{"compound": "H interstitial in 3:1:2 (In:Al:Zn) amorphous In-Al-Zn oxide", "system": "154-atom model no. 4", "method": "r²SCAN + transition-state theory", "remark": "a learned potential made the glass; the activation energy is too high, to judge by measurements on In-Ga-Zn oxides", "activation energy for defect diffusion (charge +1, 100–400 °C) [eV]": 1.35, "lg(D0 / cm² s⁻¹), charge state +1, Arrhenius fit over 100–400 °C": -2.5}